{"compound": "clean TiN(100)", "system": "MoCl5 adsorbed on a full inhibitor layer of trichloro(propyl)silane (bound by Si(nPr)Cl3 → SiC3H7Cl2* + Cl*; 1.7 per nm²), supercell area of 1.78 nm²", "method": "optB88-vdW//r²SCAN+rVV10", "remark": "not checked against measurements", "E_ads of the molecule (negative = bound) [eV]": -3.01}
{"compound": "amorphous HfO₂ film surface with an areal OH density of 6.7/nm²", "system": "tetrakis(dimethylamido)hafnium adsorbed on a full inhibitor layer of CF3C2H4SH (bound by CF3C2H4SH + OH* → C3H4SF3* + H2O; 3.3 per nm²), supercell area of 1.19 nm²", "method": "HSE06-D3(BJ)//r²SCAN+rVV10", "remark": "not checked against measurements; one patch of a glass that a learned potential made", "E_ads of the molecule (negative = bound) [eV]": -0.81}